Simulation summary

C-type Sc2O3, complex of a magnesium atom occupying a scandium lattice site and a fluorine atom occupying an oxygen lattice site, in its lowest form at each charge; DFT-HSE06 (remark: the pair may not be bound; not checked against measurements); lowest principal value of the defect elastic dipole, q = -2, Fermi energy at the valence-band maximum (expansion positive): 3.2 eV; intermediate principal double-force moment of the defect (elastic dipole, positive = expansive), charge -2, Fermi level at the top of the valence band: 6.5 eV; maximum eigenvalue of the elastic dipole tensor P_ij for q = -2 and E_F = E_VBM (positive = expansive): 7.0 eV
uncovered, distorted (100) face of TaN in its cubic phase, C atom (bonded to 3 H and C) of intact adsorbed Pt(MeCp)Me3, coverage 0.65 per nm²; r2SCAN ΔSCF on r2SCAN+rVV10 geometries (remark: not checked against measurements; the thin slab distorts; the surface is metastable, as it has a lower form; partly dissociated, with a bond stretched by over 18%; the slab is probably too thin, so it may be 0.4 eV off; the hole is probably overscreened in this small cell); core-level C 1s binding-energy shift (relative to C bonded to 3 H and C in gaseous Pt(MeCp)Me3, after adding the adsorbate-free surface's work function): -1.71 eV; final-state (screening) part of the C 1s shift (relative to C bonded to 3 H and C in gaseous Pt(MeCp)Me3, after adding the adsorbate-free surface's work function): -1.42 eV
zircon-type HfSiO4, selenium atom occupying an oxygen lattice site, with the pure elements as reservoirs; r2SCAN with HSE06 band edges (remark: not checked against measurements); formation energy with the Fermi level at midgap: 7.46 eV; most stable charge state with the Fermi level at midgap: 0.00 e
H/Si(111) at a coverage of one H on every top-layer Si atom, etch step (*Si)3Si(OH) + H2O(g) + NH3(g) → (*Si)2Si(OH)2 + *SiH + NH3(g) (H2O breaking the Si-Si back bond, with NH3 as the proton's relay), 1.15 nm² cell; r2SCAN+rVV10 (remark: the saddle covers only part of the step); Si-O distance at the transition state (a bond that the reaction forms): 1.72 Å; N-H distance at the transition state (a bond that the reaction forms): 1.01 Å; Si-H distance at the transition state (a bond that the reaction forms): 1.82 Å; scissile O–H bond length in the transition structure: 2.65 angstrom; scissile N–H bond length in the transition structure: 1.51 angstrom; scissile Si–Si bond length in the transition-state geometry: 2.75 angstrom
the reaction TiBr4* + Al* → TiBr3* + AlBr* on Al-terminated γ-TiAl(110) precovered with 17.5 Al per nm², 1.37 nm² cell; harmonic transition-state theory on r2SCAN+rVV10//rev-vdW-DF2 (remark: the same calculation in rev-vdW-DF2 missed its lab check on clean surfaces' barriers; the energy of spin polarization is rev-vdW-DF2's; the slab's lower magnetic state isn't used; may be too fast, as any rise to the separated fragments isn't counted); log10 of the forward rate constant in site⁻¹ s⁻¹ at 200 °C and unit coverages: 8.0; log10 of the forward rate constant in site⁻¹ s⁻¹ at 300 °C and unit coverages: 8.9; log10 of the forward rate constant in site⁻¹ s⁻¹ at 400 °C and unit coverages: 9.5
Ru [P63/mmc, #194], pair of an off-centre F in a vacant Ru site and a substitutional S on the Ru site, 96-site supercell, 4.09 Å apart, on lattice sites 4.27 Å apart, sharing no host neighbours, F beside 3 Ru; DFT-r2SCAN (remark: this method missed its lab check on indium's pairs in Cu and Ag; may include binding to the vacancy beside F; the interaction reaches far, so further shells and periodic images may matter); E_b (positive if bound): 0.086 eV
the aqueous cleavage of the Ge-O bond of Ge(OH)-OGeOH (a cluster model of GeO) by acid hydrolysis with H3O⁺, 3 further explicit waters, etchant at 1 mol/L, associative path; ωB97M-V/C-PCM//B3LYP-D4 (remark: this method missed its lab check); Gibbs energy of activation at 25 °C taken as the largest increase from the reactants or any preceding minimum: 33.9 kJ/mol; log10 k (Eyring, per bond, k in s⁻¹, 25 °C, 1 M etchant): 6.9
α-cristobalite SiO2(101) with 4.9 single silanols per nm², band of the Si-O stretch of OH bonded to Hf and Si (one mode per cell) at the reacting site after the step Ta-O-H* + HfCl4 → Ta-O-HfCl3* + HCl (earlier: TaCl5 binds at O-H and loses Cl as HCl, then H2O replaces the grafted group's Cl with OH, releasing HCl (four times)), 1.6 nm² cell; DFT-PBEsol (remark: not checked against measurements; the product may have lower forms); infrared intensity I_⊥ (per cell, field perpendicular to the surface plane): 17 km/mol